Calculated properties

compound, space group, system, measured, method, remark, result
rhombohedral Al6As3GaP4, "R3m, No. 160", biaxially strained by +1% in the (11-20) plane, -, r²SCAN, -, average volume per atom 22 Å^3/atom
RbCeS2, R-3m, "+2.4% uniaxial strain along [1-100], other dimensions held", -, PBEsol, -, average nearest-neighbor distance 2.965 Å; shortest Rb–neighbor distance in the first coordination shell 3.339 Å; longest Rb–neighbour distance in the first coordination sphere 3.381 Å
trigonal Al5As5GaP, "P3m1, No. 156", biaxially strained by +1.2% in the (0001) plane, -, SCAN, -, average volume per atom 23 Å^3/atom
HfAsN, P4/nmm, -, -, TM, -, average volume per atom 16 Å^3/atom
rhombohedral NSeTiZr, "R3m, No. 160", -, -, PET-OMat-S (machine-learned potential), -, formation energy from the elements -1.4 eV/atom
IrCoNi2Si2, P4mm, on the lattice of IrPdNi2Si2, -, r²SCAN, "doubtful: the run may have ended in a false, metastable or unconverged electronic or spin state", lowest optical phonon frequency at Γ (imaginary shown as negative) -483.9 1/cm
tetragonal Nb3Si2, "P4/mbm, No. 127", -, -, PBEsol, -, formation energy from the elements -0.7 eV/atom
hexagonal Cu2LaNi3, "P6/mmm, No. 191", -, "band gap = 0 eV (Haucke compound, a metal, no gap)", PBEsol, -, computed bandgap 0.0 eV
tetragonal Hf2NTiV, "P4/mmm, No. 123", cell parameters taken from Hf2TiTaN, -, PBEsol, -, average nearest-neighbor distance 2.305 Å; average distance from the V site to its 12 nearest neighbors 3.056 Å
monoclinic AsI5Sn4, "C2/m, No. 12", -, -, PBEsol, -, lowest optical phonon frequency at Γ (imaginary shown as negative) 28.63 1/cm
tetragonal AgCuInS4Tl, "I-4, No. 82", -, -, HSE06, -, formation energy from the elements -0.4 eV/atom
rhombohedral As2In5P2Sb, "R3m, No. 160", -, -, r²SCAN, -, computed bandgap 0.0 eV
orthorhombic LuNi4Sn, "Cmmm, No. 65", -, -, LDA+U+SOC, -, N(E) within ~0.2 eV of E_F 0.741 states/eV per atom
tetragonal ordered In0.5Al0.5P, "I-42d, No. 122", -, -, PET-OMat-S (machine-learned potential), without LO-TO splitting, highest optical phonon frequency at Γ 427 1/cm
tetragonal PdV2, "P4/nmm, No. 129", -, -, PBEsol, -, average volume per atom 14 Å^3/atom
Ga2S2Te, I41md, -, -, PBEsol, -, average volume per atom 25 Å^3/atom
SnGeSi6, Cm, -, -, LDA, -, computed lowest direct band-gap energy E_dir 0.564 eV
La2AgMg, Amm2, on the lattice of Sr2AgMg, -, PBEsol, -, lowest optical phonon frequency at Γ (imaginary shown as negative) 46.84 1/cm
rhombohedral O12WY6, "R-3, No. 148", +2.4% uniaxial strain parallel to [0001], -, DD-RSH-CAM, -, computed bandgap 6.1 eV
hexagonal AlFrTe2, "P63/mmc, No. 194", -, -, r²SCAN, -, m_h* (harmonic average over directions) 0.503 m₀
orthorhombic GeZr, "Cmcm, No. 63", -, -, r²SCAN, without LO-TO splitting, highest optical phonon frequency at Γ 251 1/cm
monoclinic AsCa4I2P, "P2/m, No. 10", -, -, LDA, -, computed bandgap 1.2 eV
cubic Ba2HfO6Zr, "Fm-3m, No. 225", at a pressure of 10 GPa, -, HSE06, -, lattice parameter along the a axis 8.206 Å; ρ_calc 7.698 g/cc; average nearest-neighbor distance 2.216 Å; shortest Zr–neighbor distance in the first coordination shell 2.061 Å; longest Zr–neighbour distance in the first coordination sphere 2.061 Å; ΔV/V -5.099 %
rhombohedral CGaOY, "R-3m, No. 166", -, -, PBEsol, -, elastic Debye temperature θ_D 572.8 K